Simulation summary

Crystal & Case & Theory & Remark & Lower limit of log10 of the uptake rate on W(110) over that on SiO2 (150 °C) & Upper limit of log10 of the uptake rate on W(110) over that on SiO2 (150 °C) \\
\hline
clean W(110) vs. amorphous SiO$_{2}$ with 4.1 OH/nm² & initial uptake of bis(cyclopentadienyl)dimethylhafnium after the inhibitor trimethoxy(propyl)silane (100 Pa; a full layer wherever it stays), precursor pressure of 10 Pa & transition-state theory on optB88-vdW//r2SCAN+rVV10 (no better than guessing on published processes) & r2SCAN+rVV10 missed its lab check on sticking probabilities; first steps on ideal surfaces, not a film's selectivity; one patch of a glass that a learned potential made; the limits are for a further step that takes 1 s or no time; the slab has a lower form; this approach missed its lab check on selectivity & -17.2 & -14.6 \\